DFT results

At the r2SCAN+rVV10 level, the etch step *AlCl2 + HCl(g) → *AlCl2-Cl + H (on 1 Cl) (HCl splitting its H-Cl bond; once the site has reacted with 2 HCl) on bare α-Al2O3(1-102) (1.22 nm² cell) shows a Al-Cl distance at the transition state (a bond that the reaction forms) of 2.81 Å and a Cl-H distance at the transition state (a bond that the reaction breaks) of 1.43 Å.
According to LAK on r2SCAN geometries, an H atom (of a hydroxyl; nearest O at 0.970 and 2.86 Å; its O has Zn at 2.06 Å (which has 4 O), Zn at 2.14 Å (5 O), Ga at 2.15 Å (5 O)) at interstitial H (charge +1; as a hydroxyl; nearest metals Zn at 2.5 Å, Zn at 2.5 Å, Ga at 2.7 Å, Zn at 2.9 Å and Zn at 3.3 Å) in amorphous GaZnO_x (Ga/Zn = 1/5) (remark: such values missed their lab check, which had only other elements; a learned potential made the glass) has a quadrupole coupling C_Q of ²H of 0.296 MHz and a field-gradient asymmetry η of 0.02.
At the r2SCAN ΔSCF on HSE06 geometries level, an O atom (bonded to 1 Ga at 1.89 Å, 2 Zn at 2.05 to 2.06 Å and 1 In at 2.29 Å; 2.5 Å from the defect's centre; 5.7 Å into the amorphous InGaZnO4 from the other interface) at an O vacancy (charge 0; 6.4 Å into the amorphous InGaZnO4 from the interface) in a stack of a-Al2O3-coated a-InGaZnO4 (remark: atoms' shifts narrowly missed their lab check; one small model of the interface) shows a core-level O 1s binding-energy shift (relative to the same atom without the defect) of 0.24 eV.
At the r2SCAN level, interstitial O at the perfect basal screw dislocation in GaN in P63mc (Burgers vector 1/3⟨11-20⟩, line along ⟨11-20⟩, core structure: shuffle set, in the middle of a six-membered ring, one defect per 12.7 Å of line) shows a distance from O to its nearest atom (in the bulk, charge 0) of 1.46 Å, a Löwdin charge of O (in the bulk, charge 0) of -0.47 e and a relaxation volume (in the bulk, charge 0) of 10.5 Å³.